At the rev-vdW-DF2//r²SCAN+rVV10 level, the etch step (*O)3Si(OCH3) + HF(g) + NH3(g) → (*O)3SiF + CH3OH(g) + NH3(g) (HF replacing OCH3, with NH3 as the proton's relay) on α-cristobalite SiO2(101) with 4.9 OCH3 per nm² (computational cell spanning 1.63 nm² in the surface plane) (remark: r2SCAN+rVV10 missed its lab check on barriers; the saddle covers only part of the step) shows an activation barrier (from the adsorbed state) of 0.47 eV, a transition-state energy (relative to the separated reactants) of -0.59 eV, a reverse barrier (from the adsorbed products) of 0.42 eV and an overall barrier (largest rise from any state to a later one, desorption included) of 0.83 eV.